Compound  Symmetry  System  Theory  Remark  Result  experiment
Zn2La2O2Te2Se(101)  I-4m2  -  r²SCAN  -  surface energy per unit area 0.62 J m⁻²  -
MnGa3O6  P-1  (100) surface, slab: large  the study of adsorption in HSE06+D4 (starting from r2SCAN's structures)  -  ΔE_ads(OH) at the HSE06-D4 level 1.34 eV  -
Zn7B36N36  Cm  -  r²SCAN  -  atomic volume 12.2 Å³ per atom  -
delafossite ScAgO2  R-3m  -  r²SCAN  -  theoretical density 5.57 g/cm3; energy above the convex hull of competing phases -31 meV/atom; E_coh 5.63 eV atom⁻¹  -
Al6Sc4MgO16  C2  -  r²SCAN  -  bulk modulus B 177 GPa  -
Cd3MgSb8Si2Br16(10-13)  P3m1  -  r2SCAN+rVV10  may be polar  surface energy per unit area 0.27 J m⁻²  -
Na7O4H  Cmc2_1  -  HSE06  -  calculated E_gap 3.59 eV  -
GdTlSe2  P6_3/mmc  neutral selenium vacancy (V_Se)  r²SCAN  -  change in net spin moment caused by a single vacancy 0.00 μ_B  -
Zr4WMoC2N2  Pmma  -  r²SCAN  -  theoretical density 8.67 g/cm3; energy above the convex hull of competing phases 23 meV/atom; E_coh 7.32 eV atom⁻¹; electronic DOS g(E_F) 0.27 per eV per atom  -
SnIr2Te  P-6m2  -  r²SCAN  -  bulk modulus B 166 GPa  -
ordered SnTe0.5S0.5  P2_1/m  interstitial hydrogen (H_i)  r2SCAN+rVV10, against HSE06's band edges  -  defect donor level below the conduction band edge 0.47 eV; acceptor level above the VBM 0.33 eV; depth of the deepest CTL from the closest band edge 0.33 eV; ΔE_form(H_i, q = +1) at the VBM 1.32 eV  -
GaMg8Cu15Si8Se24S8  P1  -  r2SCANh  -  atomic volume 21.2 Å³ per atom  -
LaSi  Cmcm  -  r²SCAN  the magnetic order is undecided  maximum local moment m_max 0.07 μ_B; saturation magnetic polarisation J_s 0.03 T; absolute value of the spin polarization at E_F 0.00 %  -
Pd3PtB2  Pm  (10-1) surface, slab: large  BEEF-vdW, on RPBE's structures  -  adsorption energy ΔE_H calculated with the BEEF-vdW functional -0.01 eV; adsorption energy ΔE_S calculated with the BEEF-vdW functional -0.89 eV; E_ads(H) − E_ads(S) (BEEF-vdW) 0.88 eV  -
SrMgTe2  P3m1  -  r2SCAN+rVV10  -  theoretical density 4.23 g/cm3; E_coh 3.59 eV atom⁻¹  -
Ti7Au3N5  P3m1  -  r²SCAN  -  magnetization M 0.00 μB/atom  -
Cd2RbCsBrCl5(100)  Pmc2_1  -  r2SCAN+rVV10  -  surface energy per unit area 0.31 J m⁻²  -
Ti7Mg3LiSiO16  P1  -  r2SCAN+U  -  theoretical density 3.82 g/cm3; energy above the convex hull of competing phases 33 meV/atom  -
PtPdF8  C2  -  r2SCAN+rVV10  -  shear elastic modulus 23 GPa; modulus of elasticity in tension 60 GPa  -
Ga2Y4O9(10-1)  P2_1/c  -  r²SCAN  -  ionization potential (IP) 6.05 eV  -
U7ThMn2N16  P4mm  -  r²SCAN  -  theoretical density 11.55 g/cm3; energy above the convex hull of competing phases 45 meV/atom; E_coh 6.36 eV atom⁻¹; electronic DOS g(E_F) 0.40 per eV per atom  -
magnesium aluminate (MgAl2O4)  I4_1/amd  -  r²SCAN  -  formation energy per atom -3.17 eV atom⁻¹  MgAl2O4 (spinel, Fd-3m): formation enthalpy -2299.9 kJ/mol
HgTi2N(010)  Cmcm  -  r²SCAN  -  surface energy per unit area 1.02 J m⁻²  -
LiMg2Zn3  P63/mmc  -  r²SCAN  -  atomic volume 16.2 Å³ per atom  -
Ru3Sc2Si  P6_3/mmc  -  r²SCAN  -  theoretical density 7.37 g/cm3; energy above the convex hull of competing phases 69 meV/atom; E_coh 5.88 eV atom⁻¹; electronic DOS g(E_F) 0.65 per eV per atom  -
CsK2Cu3P2  R-3m  -  r²SCAN  -  formation energy per atom -0.42 eV atom⁻¹  -
SnSr3Se4  Cmmm  -  r2SCAN+rVV10  -  theoretical density 4.86 g/cm3; energy above the convex hull of competing phases 36 meV/atom; E_coh 4.37 eV atom⁻¹  -
W2HgS4  R3  -  r2SCAN+rVV10  -  atomic volume 19.8 Å³ per atom  -
Pt2AgAu3  Cmcm  (011) surface  r2SCAN+rVV10  -  E_vac − E_F 5.07 eV  -
RuNi2Ta  P4/mmm  -  PBEsol  -  bulk modulus B 264 GPa  -
Cu4Mg3LiSb4(210)  P-43m  -  r²SCAN  -  surface energy per unit area 0.99 J m⁻²  -
LuMoP3O12(001)  P2_1/c  -  r²SCAN  -  ionization potential (IP) 7.70 eV  -